Calculated properties

At the DFT-PBEsol level, americium(III) chloride(0001) surface (P6$_{3}$/m) (film 4.1 angstroms in thickness) shows a mean distance to the nearest neighbour of 2.708 Å, a distance between the film's outermost nuclei of 2.938 Å and a shortest distance between two atoms of 2.708 Å. According to DFT-r2SCAN, the (110) surface of V5Cr4Ni (P4/mmm) (8.2 Å film) has a mean distance to the nearest neighbour of 2.412 Å, a distance between the film's outermost nuclei of 6.081 Å and a shortest distance between two atoms of 2.372 Å.